DFT results

Formula; Space group; Case; Functional; Remark; Result
In₃GaSe₂S₂; Cm, #8; -; HLE16; doubtful; m_e* 0.36 m0
LuCoIrGe₂; I4̄m2, #119; -; PET-OMat-S (machine-learned potential); -; bulk modulus B_0 143 GPa
MnGa2Se4; I-4; -1.2% biaxial strain in the (001) plane; mBJ; -; net magnetization 0.71 Bohr magnetons per atom
CoGe; Pnma; -3% biaxial strain in the (010) plane; PET-OMAD-S (machine-learned potential); -; lowest zone-centre optic mode frequency (negative when imaginary) 101.7 1/cm
L21 TiCo₂Ga; -; +3% isotropic strain within the (001) plane; PBEsol+DMFT; -; "highest long-lived on-site d-electron moment in the paramagnetic (PM) phase 0.387 μB; largest instantaneous d-shell magnetic moment 1.580 μB; QP mass enhancement 1.784"
NaClF₆; R3̄, #148; -; DFT-r2SCAN; -; formation enthalpy -1.17 eV per atom
RaMg₂TeS₂; Immm, #71; -; DFT-r2SCAN; -; "lowest zone-centre optic mode frequency (negative when imaginary) -34.80 1/cm; mean high-frequency relative permittivity 5.122; static refractive index n(0) averaged over directions 2.263"
Cd2HfZn3; P4/mmm; -; DFT-r2SCAN; without LO-TO splitting; highest-frequency Γ mode without LO–TO splitting 172 1/cm
Hg2Zn4S5Se; R3m; -; PET-OMat-S (machine-learned potential); -; "Voigt–Reuss–Hill shear modulus 24.82 GPa; Hill Young's modulus E_H 65.25 GPa; C11 89.48 GPa; C12 43.30 GPa; C13 37.25 GPa; C33 115.1 GPa"
Sn₂Bi₂Te₅; P3̄m1, #164; -; r2SCAN+rVV10; without LO-TO splitting; highest-frequency Γ mode without LO–TO splitting 142 1/cm
LaNiSi₂; R3m, #160; -; DFT-r2SCAN; -; resistivity ρ at 300 K 35.5 micro-ohm cm
CdTiSO₆; P312, #149; -; DFT-PBEsol; -; "Voigt–Reuss–Hill shear modulus 53.26 GPa; Hill Young's modulus E_H 142.1 GPa; C11 308.9 GPa; C12 169.3 GPa; C13 70.61 GPa"
MgAl2O4 spinel; Fd-3m; -4.5% uniaxial strain along [111]; HSEsol; -; calculated VBM–CBM gap 7.02 eV
PbNbNO₂; I4cm, #108; -; DD-RSH-CAM; -; calculated VBM–CBM gap 2.16 eV
BeCu₂SiS₄; I4̄2m, #121; (100) plane strained biaxially by +3%, remaining dimensions unchanged; EV93; -; "mean high-frequency relative permittivity 6.604; static refractive index n(0) averaged over directions 2.570"
Ti₃Co₂Ag₃; P6̄2m, #189; -; EAM (force field); -; "Voigt–Reuss–Hill shear modulus 37.90 GPa; Hill Young's modulus E_H 102.8 GPa; C11 160.6 GPa; C12 95.93 GPa; C13 93.72 GPa; C33 181.3 GPa"
ZnB₂SiO₆; R3̄, #148; -; DFT-r2SCAN; -; formation enthalpy -2.46 eV per atom
Ru3Al5; I4mm; -; HISS; -; calculated VBM–CBM gap 0.00 eV
Cs₃SbTe₃; R3m, #160; -; MACE-MPA-0 (machine-learned potential); -; volume 51.0 Å³ per atom
BaSrCa₂O₄; P4/mmm, #123; -; SevenNet-0 (machine-learned potential); -; bulk modulus B_0 89 GPa
ScInWO₆; P3̄1c, #163; -; MACE-MPA-0+D3(BJ) (machine-learned potential); -; "C44 71.07 GPa; Voigt-Reuss-Hill Poisson ratio ν_VRH 0.302; polycrystalline longitudinal elastic wave velocity v_l 6.161 km/s; transverse acoustic velocity v_T in polycrystalline form 3.283 km/s; elastic Debye temperature θ_D 474.0 K"
Ca₆S₅Se; C2/m, #12; -; GW (G0W0 from PBEsol); -; calculated smallest direct gap 4.578 eV
CoIr₃Sb₄Te₄; R3, #146; -; DFT-r2SCAN; without LO-TO splitting; highest-frequency Γ mode without LO–TO splitting 235 1/cm
BeHgMg₂Te₄; R3m, #160; -; DFT-r2SCAN; -; volume 31.3 Å³ per atom
VNb₃; P4/mmm, #123; -; MACE-MPA-0 (machine-learned potential); -; formation enthalpy 0.03 eV per atom
K₂Li₂SnTe₄; Fmm2, #42; +3.6% isotropic strain within the (001) plane; r2SCAN+D3(BJ)-ATM; -; "mean high-frequency relative permittivity 5.481; static refractive index n(0) averaged over directions 2.341"
SnPbSi₂O₈; Cmmm, #65; -; DFT-r2SCAN; without LO-TO splitting; highest-frequency Γ mode without LO–TO splitting 825 1/cm
V3Se; Pm-3n; -; DFT-r2SCAN; -; electronic DOS in a window of about ±0.2 eV centered on the Fermi energy 0.605 states/eV per atom
Zr₂Co₂BiSb; P4̄m2, #115; 1:1 superlattice; PET-OMat-S (machine-learned potential); -; "Voigt–Reuss–Hill shear modulus 73.90 GPa; Hill Young's modulus E_H 182.8 GPa; Voigt-Reuss-Hill Poisson ratio ν_VRH 0.237; polycrystalline longitudinal elastic wave velocity v_l 4.891 km/s; transverse acoustic velocity v_T in polycrystalline form 2.873 km/s; elastic Debye temperature θ_D 352.2 K"
BaNiCuSi; P6̄m2, #187; -; PET-OMat-S (machine-learned potential); -; formation enthalpy -0.33 eV per atom
PbCaF₄; P4/mmm, #123; -; WC; -; hole effective mass m_h* harmonically averaged over directions 2.297 m0
Pb₄SnSe₂Te₃; R3m, #160; -; HSEsol+SOC; doubtful: the k-points may have missed a band edge, or a crossing of bands; calculated smallest direct gap 0.209 eV